rhombohedral RbIrS2 (R-3m); HSE06; calculated electronic band gap 2.3 eV
cubic NaLuRhH6 (F-43m); r²SCAN; formation energy -0.5 eV atom⁻¹
NiAs-type NbS (P6_3/mmc); PBEsol; superconducting coherence length in the clean limit 22 nm; λ⟨ω²⟩ 682 meV²; relative spread of the superconducting gap Δk across the Fermi surface 58 %; London penetration depth λL in the clean limit 45 nm; logarithmic average phonon frequency ω_log 19.1 meV
tetragonal BaTmCuFeO5 (P4mm); PBEsol, harmonic; highest phonon frequency calculated with PBEsol 610 cm⁻¹; largest imaginary phonon frequency from PBEsol (shown as negative, 0 if none) 0 cm⁻¹; lowest Γ-point optical phonon frequency (PBEsol, negative if imaginary) 80 cm⁻¹
alpha-PbAlO(BO3), temperature: 300; r²SCAN; κL along the highest-κ direction at 300 K (r2SCAN, BTE) 6.06 W/m-K; κL (avg., isotopically pure, 300 K, r2SCAN-BTE) 4.88 W/m-K; four-phonon contribution to the total scattering rate of heat-carrying phonons at 300 K (BTE, r2SCAN) 4 %; thermal-conductivity-weighted median phonon mean free path at 300 K from r2SCAN BTE calculations 39.1 nm
monoclinic GeBrCl (Pc); optB88-vdW; D_calc 3.65 g/cc
chalcopyrite AgAlS2 (I-42d); HSE06+D3; formation energy -0.9 eV atom⁻¹
cubic TiRhBe2 (Fm-3m); r²SCAN; volume per atom 11 A^3/atom
orthorhombic YbIn2Se4 (Cccm); r2SCAN+rVV10; formation energy -1.1 eV atom⁻¹
monoclinic Y6Se5 (C2/m); a learned potential, harmonic, on a structure that the potential relaxed and DFT didn't; frequency of the softest zone-centre optic mode with a machine-learning interatomic potential (negative when imaginary) 63 cm⁻¹; highest Γ-point phonon frequency without LO-TO splitting (machine-learning potential) 234 cm⁻¹; lowest vibrational wavenumber among modes that double the unit cell (machine-learned force field, negative when imaginary) 47 cm⁻¹; largest imaginary phonon frequency from a machine-learning potential (given as negative, 0 if none) 0 cm⁻¹; phonon ω_max (MLIP) 234 cm⁻¹; first moment of the normalised phonon DOS from a machine-learned potential 146 cm⁻¹
tetragonal KCo2Se2 (I4/mmm); r2SCAN+rVV10; formation energy -0.6 eV atom⁻¹
monoclinic SrMgZn4P4 (C2/m); r²SCAN; electronic dielectric constant 10.35; lowest optical phonon frequency at Γ 61 cm⁻¹; highest phonon frequency at Γ with the non-analytical term correction 355 cm⁻¹; mean polar phonon frequency 84 cm⁻¹
Heusler Cu2TiIn (Fm-3m); r²SCAN; 300 K resistivity of 8-nm-wide square nanowires calculated with the r²SCAN functional 29.2 μΩ cm
Ba2BeSi3 (Imm2); linear response in PBEsol; λ 0.43
tetragonal Li3Sr3H7F2 (P4/mmm); r²SCAN; net magnetization 0.0 μ_B/atom
tetragonal La3Nb2N6 (I4/mmm); r²SCAN; bulk resistivity at room temperature 57 μΩ cm
orthorhombic AgI3 (Immm); r2SCAN+rVV10; D_calc 5.76 g/cc; cohesion energy 1.99 eV atom⁻¹
tetragonal KRhAs (P4/nmm); r²SCAN; phonon-limited resistivity at 300 K along the most conductive direction (r2SCAN) 27.72 μΩ cm; r2SCAN electrical resistivity anisotropy ratio (max/min) 13.53; phonon-limited resistivity at 77 K from the Ziman formula (r2SCAN) 6.88 μΩ cm; temperature coefficient of resistivity (TCR) due to electron-phonon scattering at 300 K, calculated with r2SCAN 0.357 % per K; Drude relaxation time at 300 K (r2SCAN) 14.5 fs; Drude plasma frequency calculated with r2SCAN 2.90 eV
tetragonal Sn2OS (P4/nmm); r2SCAN+rVV10; electron effective mass for density of states calculations 0.41 m_0; lightest principal electron mass 0.28 m_0; electron effective mass in the heaviest direction 0.52 m_0; CB to CB+1 separation ΔE at the CBM k-point 1.12 eV; hole DOS mass 1.01 m_0; lowest hole effective mass in any crystal direction 0.78 m_0
cubic Li2CuSb (F-43m); r2SCAN+rVV10; formation energy -0.5 eV atom⁻¹
tetragonal CaPtH2 (P4/mmm); anisotropic Eliashberg theory in PBEsol; Tc obtained by solving the anisotropic Eliashberg equations 0.8 K
hexagonal LiMgHg (P6_3/mmc); r²SCAN; net magnetization 0.0 μ_B/atom
monoclinic Sr(IO3)2 (P2_1); r²SCAN; total (electronic + ionic) dielectric constant 11
cubic Cu3TaTe4 (P-43m); HSE06; volume per atom 27 A^3/atom